Mg3MoO6 in R-3; vdW-DF-cx; average volume per atom 11 Å3/atom
cuprostibite (Cu₂Sb), elements: metals; PBEsol (remark: another defect is cheaper); minimum swap energy ΔE_swap over pairs of unlike atoms 1.30 eV
Al₃Rh₆Fe(100) surface in P2₁/m; r2SCAN; surface energy per unit area 2.3 J m-2
MgMnO3 in R-3; r2SCAN+rVV10; magnetization M 0.0 μ_B/atom
Ba7Sr8YO2(O2)15 in P1; r2SCAN (remark: the magnetic order is undecided); largest site-resolved magnetic moment 0.48 μ_B; saturation magnetisation μ_0M_s 0.02 T; energy of the lowest non-ferromagnetic order relative to the ferromagnetic state 0.0 meV per magnetic atom
AcCs₃F₆ in P2₁/c; r2SCAN; shear modulus μ 7 GPa; Young modulus 20 GPa
Cr₂PtO₈ in C2/m; HSE06; calculated energy band gap 2.1 eV
Bi2TeS2 in R3m, (11-20) surface; r2SCAN+rVV10; surface energy per unit area 0.6 J m-2
InBiO₄(111) surface in P2/c; r2SCAN+rVV10; valence band maximum below the vacuum level 6.2 eV
ZnO, Li(Zn) center; r2SCAN, against HSE06's band edges; EA − EV 0.37 eV; trap depth of the deepest defect level, relative to the nearest band edge 0.37 eV
AlMg₈(001) surface in C2/m; r2SCAN+rVV10; work function 3.9 eV
Cd₅Sr₆(001) surface in I4/mmm; r2SCAN (remark: on (001), N next to Sr, H to Cd and Sr); r2SCAN dissociative adsorption energy of NH₃ (adjacent fragments) -1.43 eV
HgZn3S4 in Pmn21, Li on Zn's site; r2SCAN, against HSE06's band edges; donor energy level below the bottom of the conduction band 2.03 eV; trap depth of the deepest defect level, relative to the nearest band edge 0.38 eV; dopant acceptor ionization energy EA − EV 0.38 eV
ThCoBC in P4/nmm, (112) surface, no spin; r2SCAN; work function 2.9 eV
ScGe3 in Cmcm; PBEsol; magnetization M 0.0 μ_B/atom
Ti₃ZnN₂ in P6₃/mmc; r2SCAN; formation energy -1.4 eV atom⁻¹